{"compound": "S substituting for Ru at the Σ9 (221)[1-10] symmetric tilt grain boundary in CsCl-type RuAl", "system": "1.25 solute atoms per nm²", "method": "r2SCAN", "remark": "not checked against measurements", "segregation energy from the same sort of site in bulk RuAl (negative if bound) (most stable site) [eV]": -1.92}